underdense amorphous InGaZnO₄ of density 5.24 g/cm³, O atom (bonded to 2 In and 1 Zn; 3.17 Å from the defect) at an O vacancy (charge 0; the missing O was bonded to 1 In, 1 Ga and 1 Zn; nearest metals In at 1.4 Å, Ga at 1.4 Å, Zn at 2.6 Å, Zn at 3.4 Å and Zn at 3.5 Å); r²SCAN (remark: such values missed their lab check; a learned potential made the glass; the sign means little, as η is near 1); ¹⁷O quadrupole coupling C_Q (eQV_zz/h) 5.44 MHz; quadrupolar asymmetry 0.90
amorphous In-Ga-Zn oxide (In:Ga:Zn = 3:1:1), O atom (bonded to 4 In; 2.71 Å from the defect) at interstitial H (charge -1; as H on metal; nearest metals In at 1.9 Å, In at 2.0 Å, In at 2.7 Å, Zn at 2.9 Å and In at 3.2 Å); r²SCAN (remark: such values missed their lab check; a learned potential made the glass; usually not the lowest form at this charge; includes a lasting rearrangement of the glass); ¹⁷O quadrupole coupling C_Q (eQV_zz/h) -2.31 MHz; quadrupolar asymmetry 0.39
non-crystalline In–Ga–Zn oxide with [In]:[Ga]:[Zn] = 2:1:1, O atom (bonded to 2 In and 1 Zn; 3.96 Å from the defect) at interstitial H (charge +1; as a hydroxyl; nearest metals Zn at 2.4 Å, Ga at 2.5 Å, In at 2.7 Å, Zn at 2.8 Å and Ga at 3.1 Å); HSE06 on r2SCAN geometries (remark: such values missed their lab check; a learned potential made the glass; the sign means little, as η is near 1); ¹⁷O quadrupole coupling C_Q (eQV_zz/h) -2.90 MHz
non-crystalline In–Ga–Zn oxide with [In]:[Ga]:[Zn] = 3:1:2, O atom (bonded to 3 In and 1 Ga at 1.90 to 2.33 Å), non-defective cell, melt-quench realization 5; r2SCAN with semicore states (remark: such values missed their lab check; a learned potential made the glass); ¹⁷O quadrupole coupling C_Q (eQV_zz/h) -1.98 MHz
amorphous In-Ga-Zn oxide (In:Ga:Zn = 2:1:2), O atom (bonded to 2 In and 2 Zn; 3.14 Å from the defect) at an O vacancy (charge 0; the missing O was bonded to 2 In and 2 Zn; nearest metals In at 2.0 Å, In at 2.2 Å, Zn at 2.6 Å, Zn at 3.1 Å and In at 3.7 Å); LAK on r2SCAN geometries (remark: such values missed their lab check; a learned potential made the glass; it may ionize in a larger cell); ¹⁷O quadrupole coupling C_Q (eQV_zz/h) 2.05 MHz
amorphous oxide of In and Zn in the atomic ratio 1:1, O atom (bonded to 3 In and 1 Zn; 3.27 Å from the defect) at interstitial H (charge -1; as a hydroxyl; nearest metals In at 2.6 Å, Zn at 2.6 Å, In at 2.6 Å, Zn at 2.7 Å and In at 2.9 Å); r²SCAN (remark: such values missed their lab check; a learned potential made the glass; it may ionize in a larger cell; metals trap two of the electrons, and in HSE06 such forms are almost never as stable as charge +1); ¹⁷O quadrupole coupling C_Q (eQV_zz/h) -1.68 MHz; quadrupolar asymmetry 0.70
non-crystalline In–Ga–Zn oxide with [In]:[Ga]:[Zn] = 1:1:2, O atom (bonded to 1 Ga and 2 Zn at 1.80 to 1.96 Å), non-defective cell, melt-quench realization 2; r²SCAN (remark: such values missed their lab check; a learned potential made the glass; the sign means little, as η is near 1); ¹⁷O quadrupole coupling C_Q (eQV_zz/h) 4.42 MHz; quadrupolar asymmetry 0.99
non-crystalline In–Ga–Zn oxide with [In]:[Ga]:[Zn] = 10:1:1, O atom (bonded to 2 In and 1 Ga; to 3 In and 1 Ga without the defect; 3.32 Å from the defect) at an O vacancy (charge 0; the missing O was bonded to 2 In and 1 Ga; nearest metals In at 1.7 Å, In at 1.8 Å, Ga at 2.2 Å, In at 3.6 Å and Zn at 3.8 Å); LAK on r2SCAN geometries (remark: such values missed their lab check; a learned potential made the glass; it may ionize in a larger cell); ¹⁷O quadrupole coupling C_Q (eQV_zz/h) 1.78 MHz
non-crystalline In–Ga–Zn oxide with [In]:[Ga]:[Zn] = 1:4:1, O atom (bonded to 1 In, 1 Ga and 1 Zn; 3.52 Å from the defect) at an O vacancy holding one H (charge -1; as H on metal; the missing O was bonded to 3 Ga; nearest metals Ga at 1.8 Å, Ga at 2.2 Å, Ga at 2.4 Å, Ga at 2.8 Å and Zn at 3.2 Å); LAK on r2SCAN geometries (remark: such values missed their lab check; a learned potential made the glass; it may ionize in a larger cell; metals trap two of the electrons, and in HSE06 such forms are almost never as stable as charge +1); ¹⁷O quadrupole coupling C_Q (eQV_zz/h) 4.76 MHz
non-crystalline In–Ga–Zn oxide with [In]:[Ga]:[Zn] = 1:3:6, O atom (neighbours Zn at 1.85 Å (which has 3 O), Zn at 1.90 Å (4 O), Zn at 1.94 Å (4 O); 2.81 Å from the defect) at an O vacancy (charge 0; the missing O was bonded to 1 In, 1 Ga and 1 Zn; nearest metals Ga at 1.7 Å, In at 1.8 Å, Zn at 2.5 Å, Zn at 3.3 Å and Zn at 3.5 Å); HSE06 on r2SCAN geometries (remark: such values missed their lab check; a learned potential made the glass); ¹⁷O quadrupole coupling C_Q (eQV_zz/h) 4.57 MHz; quadrupolar asymmetry 0.57
non-crystalline In–Ga–Zn oxide with [In]:[Ga]:[Zn] = 4:2:3, O atom (bonded to 2 In, 1 Ga and 1 Zn; 2.77 Å from the defect) at an O vacancy holding one H (charge -1; as H on metal; the missing O was bonded to 1 In, 1 Ga and 2 Zn; nearest metals Zn at 1.6 Å, In at 2.0 Å, In at 2.2 Å, Zn at 2.3 Å and Ga at 3.0 Å); LAK on r2SCAN geometries (remark: such values missed their lab check; a learned potential made the glass; it may ionize in a larger cell; metals trap two of the electrons, and in HSE06 such forms are almost never as stable as charge +1); ¹⁷O quadrupole coupling C_Q (eQV_zz/h) 1.74 MHz
non-crystalline In–Ga–Zn oxide with [In]:[Ga]:[Zn] = 5:1:3, O atom (bonded to 3 In and 1 Zn; 2.40 Å from the defect) at an O vacancy (charge +2; the missing O was bonded to 3 In; nearest metals In at 2.3 Å, In at 2.6 Å, In at 2.6 Å, Zn at 2.9 Å and In at 2.9 Å); LAK on r2SCAN geometries (remark: such values missed their lab check; a learned potential made the glass); ¹⁷O quadrupole coupling C_Q (eQV_zz/h) 1.90 MHz
amorphous oxide of In and Zn in the atomic ratio 2:1, O atom (bonded to 3 In and 1 Zn; 2.41 Å from the defect) at interstitial H (charge +1; as a hydroxyl; nearest metals In at 2.6 Å, In at 2.6 Å, Zn at 2.7 Å, Zn at 2.8 Å and Zn at 3.0 Å); r²SCAN (remark: such values missed their lab check; a learned potential made the glass; includes a lasting rearrangement of the glass); ¹⁷O quadrupole coupling C_Q (eQV_zz/h) -1.88 MHz; quadrupolar asymmetry 0.27
amorphous oxide of In and Ga in the atomic ratio 3:1, O atom (bonded to 4 In and 1 Ga; 2.63 Å from the defect) at interstitial H (charge -1; as H on metal; nearest metals Ga at 1.7 Å, In at 1.7 Å, Ga at 2.6 Å, In at 2.9 Å and In at 3.4 Å); r²SCAN (remark: such values missed their lab check; a learned potential made the glass; usually not the lowest form at this charge; includes a lasting rearrangement of the glass); ¹⁷O quadrupole coupling C_Q (eQV_zz/h) 1.85 MHz; quadrupolar asymmetry 0.35
amorphous oxide of In and Ga in the atomic ratio 1:1, O atom (bonded to 3 In and 1 Ga; 3.48 Å from the defect) at an O vacancy (charge 0; the missing O was bonded to 1 In and 2 Ga; nearest metals Ga at 1.5 Å, Ga at 1.6 Å, In at 2.3 Å, In at 3.5 Å and Ga at 3.6 Å); r²SCAN (remark: such values missed their lab check; a learned potential made the glass; includes a lasting rearrangement of the glass); ¹⁷O quadrupole coupling C_Q (eQV_zz/h) -2.26 MHz; quadrupolar asymmetry 0.25
non-crystalline In–Ga–Zn oxide with [In]:[Ga]:[Zn] = 4:1:1, O atom (bonded to 3 In and 1 Ga; 3.75 Å from the defect) at an O vacancy holding one H (charge -1; as H on metal; the missing O was bonded to 2 In, 1 Ga and 1 Zn; nearest metals Zn at 1.8 Å, In at 1.8 Å, Zn at 2.5 Å, In at 2.7 Å and In at 3.5 Å); HSE06 on r2SCAN geometries (remark: such values missed their lab check; a learned potential made the glass; it may ionize in a larger cell; metals trap two of the electrons, and in HSE06 such forms are almost never as stable as charge +1); ¹⁷O quadrupole coupling C_Q (eQV_zz/h) -3.56 MHz
amorphous In-Ga-Zn oxide (In:Ga:Zn = 2:2:1), O atom (bonded to 2 In and 1 Ga at 1.84 to 2.26 Å), defect-free, quenched sample 3; HSE06 on r2SCAN geometries (remark: such values missed their lab check; a learned potential made the glass); ¹⁷O quadrupole coupling C_Q (eQV_zz/h) 4.85 MHz
non-crystalline In–Ga–Zn oxide with [In]:[Ga]:[Zn] = 1:2:1, O atom (bonded to 3 Ga; 3.13 Å from the defect) at interstitial H (charge -1; as H on metal; nearest metals Zn at 1.8 Å, In at 1.9 Å, Zn at 2.8 Å, Ga at 3.0 Å and Zn at 3.2 Å); r²SCAN (remark: such values missed their lab check; a learned potential made the glass; usually not the lowest form at this charge; includes a lasting rearrangement of the glass); ¹⁷O quadrupole coupling C_Q (eQV_zz/h) 4.71 MHz; quadrupolar asymmetry 0.43
non-crystalline In–Ga–Zn oxide with [In]:[Ga]:[Zn] = 1:1:4, O atom (bonded to 2 Ga and 1 Zn at 1.79 to 2.10 Å), non-defective cell, melt-quench realization 2; r2SCAN with semicore states (remark: such values missed their lab check; a learned potential made the glass); ¹⁷O quadrupole coupling C_Q (eQV_zz/h) 4.65 MHz
non-crystalline In–Ga–Zn oxide with [In]:[Ga]:[Zn] = 1:3:2, O atom (bonded to 2 In and 1 Ga at 1.82 to 2.23 Å), non-defective cell, melt-quench realization 3; HSE06 on r2SCAN geometries (remark: such values missed their lab check; a learned potential made the glass); ¹⁷O quadrupole coupling C_Q (eQV_zz/h) 4.15 MHz
amorphous oxide of Ga and Zn in the atomic ratio 1:5, O atom (bonded to 4 Zn; 3.22 Å from the defect) at an O vacancy holding one H (charge +1; as H on metal; the missing O was bonded to 1 Ga and 2 Zn; nearest metals Ga at 1.9 Å, Zn at 2.0 Å, Zn at 2.6 Å, Zn at 2.8 Å and Zn at 2.9 Å); HSE06 on r2SCAN geometries (remark: such values missed their lab check; a learned potential made the glass; includes a lasting rearrangement of the glass; the sign means little, as η is near 1); ¹⁷O quadrupole coupling C_Q (eQV_zz/h) -2.43 MHz
amorphous Ga-Zn oxide (Ga:Zn = 1:2), O atom (bonded to 2 Ga and 2 Zn at 1.92 to 2.24 Å), defect-free, quenched sample 1; r2SCAN with semicore states (remark: such values missed their lab check; a learned potential made the glass); ¹⁷O quadrupole coupling C_Q (eQV_zz/h) -3.19 MHz
amorphous oxide of In and Ga in the atomic ratio 2:1, O atom (bonded to 2 In and 1 Ga; 2.92 Å from the defect) at an O vacancy holding one H (charge -1; as H on metal; the missing O was bonded to 3 In and 1 Ga; nearest metals In at 1.7 Å, Ga at 2.2 Å, In at 2.2 Å, Ga at 2.5 Å and Ga at 3.5 Å); LAK on r2SCAN geometries (remark: such values missed their lab check; a learned potential made the glass; metals trap two of the electrons, and in HSE06 such forms are almost never as stable as charge +1); ¹⁷O quadrupole coupling C_Q (eQV_zz/h) 3.21 MHz
a-In₂O₃, O atom (bonded to 3 In; 2.69 Å from the defect) at interstitial H (charge -1; as a hydroxyl; nearest metals In at 2.7 Å, In at 2.9 Å, In at 2.9 Å, In at 3.0 Å and In at 3.2 Å); r²SCAN (remark: such values missed their lab check; a learned potential made the glass; the structure isn't a minimum in HSE06; it may ionize in a larger cell; metals trap two of the electrons, and in HSE06 such forms are almost never as stable as charge +1; includes a lasting rearrangement of the glass); ¹⁷O quadrupole coupling C_Q (eQV_zz/h) 5.22 MHz; quadrupolar asymmetry 0.34